Calculated properties

- rutile germanium dioxide, N–vacancy complex (N_O–V_O), charge 0, spin 1/2, about C2v symmetry, nucleus: Ge with 1 N at 1.88 Å and 5 O at 1.90 to 1.98 Å, 6.25 Å from the atom with the most spin: DD-PBE0 on HSE06 geometries (remark: this charge is never the stable one; the isotropic part lacks core polarization) ⁷³Ge Fermi contact hyperfine interaction -61.8 MHz, b(⁷³Ge) (hyperfine tensor with A∥ = a + 2b) -1.52 MHz
- diamond-cubic germanium, substitutional Cr atom, at the measured lattice, charge 0, spin 1, about Td symmetry, nucleus: Ge with 4 Ge at 2.44 to 2.45 Å, 4.01 Å from the atom with the most spin, mean of 12 alike: PBEsol on HSE06 geometries (remark: may be spin-contaminated; the isotropic part lacks core polarization) ⁷³Ge Fermi contact hyperfine interaction -3.63 MHz, b(⁷³Ge) (hyperfine tensor with A∥ = a + 2b) 0.20 MHz
- zinc-blende SiGe (F-43m), Mn on Si's site, an ordered alloy, charge -1, spin 2, about Cs symmetry, nucleus: Ge with 3 Si at 2.36 to 2.40 Å and 1 Mn at 2.47 Å, 2.47 Å from the atom with the most spin, mean of 2 alike: r2SCAN on HSE06 geometries (remark: may be spin-contaminated; the isotropic part lacks core polarization) ⁷³Ge Fermi contact hyperfine interaction 6.97 MHz, b(⁷³Ge) (hyperfine tensor with A∥ = a + 2b) 0.67 MHz